r²SCAN+rVV10 run on Na₃Ca₃AlP₄ in P6₃mc, #186, neutral vacancy on the Ca sublattice (V_Ca), 44-atom simulation cell, with respect to the elemental phases (remark: doubtful: it includes the strain energy of another functional's geometry) finished: ΔE_f = 4.8 eV